Compound & Symmetry & Case & Theory & Remark & Result \\
\hline
Pd1 Pt1 Zr2 & Cmmm, orthorhombic & lattice parameters set to Ti2PtPd values & HISS & - & DOS within ~0.2 eV of EF 0.611 states/eV per atom; mean Fermi speed 6.638 10⁵ m/s \\
Ga2 In1 P1 Sb2 & P3m1, trigonal & pressure: 2 GPa & r²SCAN+SOC & - & DOS within ~0.2 eV of EF 0.066 states/eV per atom \\
Cr2 P1 Si1 Y1 & I4mm, tetragonal & - & DFT-PBEsol & not the ground state & DOS within ~0.2 eV of EF 0.826 states/eV per atom; spin polarisation in the vicinity of the Fermi level 40.36 %; VRH shear modulus G 71.58 GPa; Young's modulus E in the Hill approximation 185.6 GPa; C11 205.9 GPa; C12 130.0 GPa \\
Si7C & P-4m2 & at 15 GPa & PBEsol+D3(BJ) & - & DOS within ~0.2 eV of EF 0.076 states/eV per atom \\